DFT results

* monoclinic ZrO2 (P21/c), Cl on O's site next to Hf on Zr's site, charge 0, spin 1/2, on the O site with 3 Zr at a mean 2.09 Å, about C1 symmetry, nucleus: Zr with 7 O at 2.03 to 2.32 Å, 4.02 Å from the atom with the most spin: PBEsol on HSE06 geometries (remark: hardly checked against measurements for such a metal; the orbital term is left out, and may be large; the isotropic part lacks core polarization) axial ⁹¹Zr hyperfine coupling b (A∥ = a + 2b) 1.32 MHz
* ordered Hf₀.₅Zr₀.₅O₂ (No. 7), complex of Ga substituting for Hf and Al substituting for Zr, polar orthorhombic phase, Hf and Zr in alternate (001) planes, charge -1, spin 1/2, about C1 symmetry, nucleus: Zr with 7 O at 2.01 to 2.42 Å, 2.42 Å from the atom with the most spin: HSE (remark: this charge is never the stable one; the isotropic part lacks core polarization) axial ⁹¹Zr hyperfine coupling b (A∥ = a + 2b) 0.28 MHz